First-principles data

transition-state theory on r2SCAN+rVV10 (no better than guessing on published processes) gives the initial uptake of HfCl4 after the inhibitor acetylacetone (enol) (100 Pa; a layer with a one-molecule gap in each cell wherever it stays) on bare Cu(111) versus AlN(0001), with NH$_{2}$ on three in four of the top Al atoms and NH$_{3}$ on the rest (precursor supplied at 10 Pa) (remark: this method missed its lab check on sticking probabilities; first steps on ideal surfaces, not a film's selectivity; this approach missed its lab check on selectivity; uptake on Cu(111) may be too high) a log10 of the uptake rate ratio of Cu(111) to AlN at 150 °C of 0.0, a log10 of the uptake rate ratio of Cu(111) to AlN at 250 °C of 0.0 and a log10 of the uptake rate ratio of Cu(111) to AlN at 350 °C of 0.2.